DFT results

r²SCAN predicts that a B-substituted Ge dangling-bond site (two Ge and one O back-bonds) near the HfO₂/Ge(001) interface (depth 0.3 Å in the Ge, lower (001) face against HfO₂, interface 2) (remark: one site in one model; not checked against measurements) has a passivation reaction energy (negative if exothermic) exchanging atoms with α-rhombohedral B and Ge (Fermi level at mid-gap of Ge) of 0.22 eV.